Crystal & Case & Method & Remark & Harmonic wavenumber (intensity-weighted mean) [cm-1] & Harmonic wavenumber with D in place of H [cm-1] \\
\hline
α-cristobalite SiO$_{2}$(101) surface with 4.9 single silanol groups per nm² & band of the bend of CH bonded to two C and Hf (the 7th highest in wavenumber of 7 such; 2 modes per cell) at the reacting site after the step O-H* + Hf(MeCp)2Me(OMe) → O-Hf(MeCp)Me(OMe)* + MeCpH, 1.6 nm² cell & r²SCAN+rVV10 & such values missed their lab check in r2SCAN+rVV10; the product may have lower forms & 824 & 640 \\